| crystal | case | functional | remark | principal ²⁹Si hyperfine value (smallest in size) [MHz] | principal ²⁹Si hyperfine value (middle in size) [MHz] | principal ²⁹Si hyperfine value (largest in size) [MHz] |
|---|---|---|---|---|---|---|
| silicon | Os interstitial, charge -1, spin 1/2, about D2d symmetry, nucleus: Si with 4 Si at 2.30 to 2.35 Å, 4.77 Å from the atom with the most spin, mean of 4 alike | HSE06 | the isotropic part lacks core polarization | 5.06 | 5.40 | 6.07 |
| 4H-silicon carbide | Ti substituting for Si paired with a C vacancy defect, 4H polytype, charge -1, spin 1/2, on the hexagonal site of C and the quasi-cubic site of Si, about Cs symmetry, nucleus: Si with 4 C at 1.85 to 1.89 Å, 3.12 Å from the atom with the most spin, mean of 2 alike | HSE06 | the isotropic part lacks core polarization | -10.0 | -10.8 | -11.4 |
| beta-silicon nitride | Zr substituting for Si, charge -1, spin 1/2, about Cs symmetry, nucleus: Si with 4 N at 1.72 to 1.76 Å, 3.58 Å from the atom with the most spin, mean of 2 alike | HSE06 | the isotropic part lacks core polarization | -4.15 | -4.64 | -5.80 |